compound, space group, functional, volume [Å³ per atom]
tetragonal In4RhIr3, No. 139, PBEsol, 16.5
tetragonal Pd8TeS, No. 81, SevenNet-l3i5 (machine-learned potential), 16.5